DFT results

Within r²SCAN+rVV10, amorphous Se0.39Sb0.35Ge0.26 (remark: a learned potential made the glass; its conductivities tend to be high) is found to have a minimum thermal conductivity at 300 K (Cahill-Pohl model) of 0.32 W/(m K), a κ_min (Cahill-Pohl, high-T limit) of 0.32 W/(m K), a compressional wave velocity of 2.63 km/s and a shear-wave velocity V_S of 1.44 km/s. Within r²SCAN+rVV10, amorphous Ta0.88Sc0.12Ox (remark: a learned potential made the glass; this method failed its lab check; its conductivities tend to be low) is found to have an Allen-Feldman thermal conductivity at 300 K of 0.700 W/(m K) and a thermal diffusivity (300 K) of 0.312 mm²/s. Within r²SCAN with HSE06's shift, amorphous In30Si28Ga22Zn20 oxide (remark: a learned potential made the glass) is found to have a refractive index (633 nm) of 1.835. Within r²SCAN with HSE06's shift, amorphous zirconium hafnium oxide (Zr0.62Hf0.38O2) (remark: a learned potential made the glass) is found to have a calculated Tauc gap energy E_T of 5.175 eV and a refractive index (633 nm) of 2.156. An Os substitutional on Mg (Os_Mg) in amorphous aluminum-magnesium-oxygen (28.6 at.% Al, 14.3 at.% Mg and 57.1 at.% O) (mean over sites) was studied in HSE06 (remark: this method failed its lab check; a learned potential made the glass), where its (0/-) level relative to the valence band maximum equals 4.37 eV and its (0/-) level's depth below the conduction band minimum equals 0.81 eV. amorphous hafnium lanthanum oxynitride (Hf0.93La0.07O1.087N0.585) was studied in r²SCAN+rVV10 (remark: a learned potential made the glass), where its harmonic phonon specific heat at 100 K equals 0.112 J g⁻¹ K⁻¹, its harmonic phonon specific heat at 150 K equals 0.162 J g⁻¹ K⁻¹, its harmonic phonon specific heat at 200 K equals 0.201 J g⁻¹ K⁻¹, its harmonic phonon specific heat at 250 K equals 0.231 J g⁻¹ K⁻¹, its harmonic phonon specific heat at 300 K equals 0.253 J g⁻¹ K⁻¹ and its harmonic phonon specific heat at 400 K equals 0.281 J g⁻¹ K⁻¹. Within r²SCAN+rVV10, amorphous C0.61B0.39 (3.122 g/cm3) (remark: a learned potential made the glass; the glass is under strong stress) is found to have a harmonic phonon specific heat at 100 K of 0.0844 J g⁻¹ K⁻¹, a harmonic phonon specific heat at 150 K of 0.228 J g⁻¹ K⁻¹, a harmonic phonon specific heat at 200 K of 0.411 J g⁻¹ K⁻¹, a harmonic phonon specific heat at 250 K of 0.606 J g⁻¹ K⁻¹, a harmonic phonon specific heat at 300 K of 0.796 J g⁻¹ K⁻¹ and a harmonic phonon specific heat at 400 K of 1.12 J g⁻¹ K⁻¹. Within r²SCAN+rVV10, amorphous Zr0.45Ti0.27Ta0.21Lu0.07Ox (remark: a learned potential made the glass; this method failed its lab check; its conductivities tend to be low) is found to have an Allen-Feldman thermal conductivity at 300 K of 0.953 W/(m K) and a thermal diffusivity (300 K) of 0.379 mm²/s. Within r2SCAN, amorphous boron silicon zirconium oxynitride (B0.45Si0.32Zr0.23O1.291N0.323) (remark: a learned potential made the glass) is found to have a static relative permittivity ε_r of 8.066. amorphous Si0.61Al0.39Ox was studied in r²SCAN+rVV10 (remark: a learned potential made the glass), where its minimum thermal conductivity at 300 K (Cahill-Pohl model) equals 1.1 W/(m K), its κ_min (Cahill-Pohl, high-T limit) equals 1.3 W/(m K), its compressional wave velocity equals 6.26 km/s and its shear-wave velocity V_S equals 3.61 km/s. amorphous Ni48B29P23 was studied in r2SCAN (remark: a learned potential made the glass; not converged), where its Seebeck coefficient (300 K) equals -3.4 μV K⁻¹. Within r²SCAN+rVV10, amorphous Se0.57As0.34In0.09 (remark: a learned potential made the glass; this method failed its lab check; its conductivities tend to be low) is found to have an Allen-Feldman thermal conductivity at 300 K of 0.156 W/(m K) and a thermal diffusivity (300 K) of 0.113 mm²/s.